compound  case  functional  remark  adsorption energy E$_{ads}$ (negative = exothermic) [eV]
GeCl$_{4}$ on α-cristobalite SiO$_{2}$(101) with 2.4 trimethylsiloxy and 2.4 OH groups per nm²  adsorbed without dissociation, 0.61/nm²  ωB97M-V//r2SCAN+rVV10  not checked against measurements; distant slab atoms move, so it may depend on the cell's size; one of several forms of this termination  -0.45